{"formula": "K2Li2HfS4", "sg": "C2/m, #12", "xc": "HSE06", "calculated bandgap energy [eV]": 2.45}
{"formula": "BaAg2", "sg": "Cmmm", "xc": "HISS", "calculated bandgap energy [eV]": 0.00}
{"formula": "CSe2", "sg": "Cmce", "xc": "rVV10", "formation enthalpy [eV/atom]": 0.66}
{"formula": "ZnCN2", "sg": "R-3m", "case": "-2% uniaxial strain along [1-100]", "xc": "HSE06", "calculated direct band gap [eV]": 4.787}
{"formula": "YB6", "sg": "Pm-3m, #221", "case": "+2% biaxial strain in the (110) plane", "xc": "LAK", "density of electronic states g(E) within roughly 0.2 eV on either side of the Fermi level [states/eV per atom]": 0.121, "elastic strain energy [meV/atom]": 7.503, "average in-plane stress (tensile positive) [GPa]": 6.012}
{"formula": "La4CuIn3", "sg": "P4/mmm, #123", "xc": "GGA-PBEsol", "density of electronic states g(E) within roughly 0.2 eV on either side of the Fermi level [states/eV per atom]": 0.938}
{"formula": "RbKHfCl6", "sg": "I-4, #82", "xc": "GGA-PBEsol", "remark": "without LO-TO splitting", "highest phonon wavenumber at q = 0 (without LO–TO splitting) [cm^-1]": 326}
{"formula": "MgPd5Sn", "sg": "P4/mmm", "xc": "TASK", "density of electronic states g(E) within roughly 0.2 eV on either side of the Fermi level [states/eV per atom]": 0.477}